Computed values

Calculations on a phosphorus-for-titanium substitution in Ruddlesden–Popper Ti2Sr3O7 (1/8 substitution) with PBEsol (remark: doubtful: the cell isn't fully relaxed) yield a total spin moment per cell of 0.495 μB and a maximum local spin moment of 0.071 μB.
Calculations on a neutral missing strontium atom in Pd3Sr2Ge (R-3m) (cell size N_atoms = 24) with r²SCAN yield an average outward displacement of the defect's nearest neighbors of -0.050 Å and a maximum host-atom displacement of 0.677 Å.
Calculations on MgZnGa (P-6m2) with PBEsol yield a heat of formation of -0.11 eV per atom.
Calculations on a copper-for-palladium substitution (site 1 of 4) in BiAl2Pd9 (P4/mmm) (1/36 substitution) with HSE12s yield a near-Fermi-level density of states (DOS, window half-width ≈ 0.4 eV) of 0.352 states/eV per atom.
With PBEsol, we obtain for the neutral nickel self-interstitial in NiSrGe2 (P2/m) (cell size N_atoms = 32) a near-Fermi-level density of states (DOS, window half-width ≈ 0.4 eV) of 0.445 states/eV per atom.
With MACE-MPA-0 (machine-learned potential), we obtain for ZnMg2Ba3 (P4/mmm) a Voigt–Reuss–Hill shear modulus of 14.05 GPa, an isotropic Young's modulus in the Voigt–Reuss–Hill (VRH) scheme of 33.93 GPa, an elastic tensor component C11 of 33.14 GPa, an elastic tensor component C12 of 11.78 GPa, an elastic tensor component C13 of 13.69 GPa and an elastic tensor component C33 of 29.58 GPa.
With HISS, we obtain for the (110) surface plane of thortveitite-type Ca2As2O7 (film thickness 5.5 Å) (remark: doubtful: the cells may differ in a second way, such as a distortion that only some of them made, so their differences needn't come from the stated change) a computed direct gap E_g,dir of 6.516 eV.
Calculations on Sc5SiSe2S2 (C2/m) with MS1 (remark: doubtful: it includes the strain energy of another functional's geometry) yield a ΔH_mix relative to Sc5SiSe4 (I4/m) and Sc5SiS4 (I4/m) of 9.472 meV atom⁻¹.
With r²SCAN, we obtain for Zn2Ti5Hf3 (Amm2) a near-Fermi-level density of states (DOS, window half-width ≈ 0.4 eV) of 1.096 states/eV per atom and a ΔH_mix relative to Ti4Zn (I4/mmm) and Hf4Zn (I4/mmm) of 22.48 meV atom⁻¹.
Calculations on a neutral missing hafnium atom (site 3 of 4) in Hf4Se7Te (P3m1) (cell size N_atoms = 36) with r²SCAN+D3(BJ) yield a near-Fermi-level density of states (DOS, window half-width ≈ 0.4 eV) of 0.293 states/eV per atom.
Calculations on GeSiCSn (Cm) with mBEEF yield a near-Fermi-level density of states (DOS, window half-width ≈ 0.4 eV) of 0.034 states/eV per atom.
Calculations on a zirconium-for-hafnium substitution in HfBiCuS4 (Imma) (1/4 substitution) with r²SCAN yield a lattice constant a of 7.505 Å, a cell length b of 7.598 Å, a cell parameter along the c axis of 10.90 Å, a doped-site bond distance d_avg, averaged over the 6 nearest neighbours of 2.598 Å and a volume change per atom of 0.202 %.